DFT results

We ran PET-MAD-S 1.6+D3(BJ) (machine-learned potential) on Hg7S4Se3 (space group R3m) and found that its formation enthalpy is -0.25 eV atom⁻¹.

We ran PET-OMat-S (machine-learned potential) on Co4TiW (space group F-43m) and found that its cell volume per atom is 12.1 Å^3/atom.

When AgCd2Zn (space group Fm-3m) is calculated with RPBE, the mean density of states in a window of roughly ±0.2 eV centred on EF is 0.229 states/eV per atom and the mean magnitude of the group velocity on the Fermi surface is 13.84 10⁵ m/s.

We ran MACE-MPA-0 (machine-learned potential) on ordered Ga0.5Sc0.5N (space group P3m1) (on the lattice of GaAlN2) (remark: without LO-TO splitting) and found that its top zone-centre optical mode is 702 1/cm.